With BEEF-vdW, we obtain for the (110) surface of RhV in P4/mmm (9.5 Å thick layer) (remark: doubtful: it includes the strain energy of another functional's geometry) a γ_surf of 2.51 J m⁻².

With mBEEF, we obtain for Cr_Mg in akimotoite (MgO3Si) (substitution level 1/8) a total magnetization of the cell of 4 Bohr magnetons and a maximum atom-resolved spin moment of 3.764 Bohr magnetons.

Calculations on Sb_Pb in NbO6Pb2Ti in P4/mmm (substitution level 1/8) with OFR2 yield a density of electronic states g(E) within roughly 0.4 eV on either side of the Fermi level of 0.333 states/eV per atom.

With DFT (PBEsol), we obtain for the (100) surface of Pd2Zn2Zr in P4/mbm (11.0 Å thick layer) a vacuum work function of 4.58 eV.